Computed values

Formula, Case, Theory, Remark, Vertical transition level for charge +1 to 0 above the VBM of 4H-SiC [eV], "E_rel (q: +1 → 0, after the vertical transition) [eV]", Vertical transition level for charge 0 to +1 above the VBM of 4H-SiC [eV], "E_rel (q: 0 → +1, after the vertical transition) [eV]", Configuration-coordinate difference ΔQ between the +1 and 0 charge states [amu^½ Å]
a Si vacancy near the interface of nitrided SiO2 on the polar faces of 4H-SiC, "0.6 Å into the 4H-SiC from interface 1, the Si face, (0001), of 4H-SiC against nitrided SiO2, at a site bonded to 3 C + 1 N", HSE06, one site in one model; the defect moves or rebonds away from this site; this method missed its lab check; includes rebonding, 2.55, 0.72, 1.20, 0.63, 12.4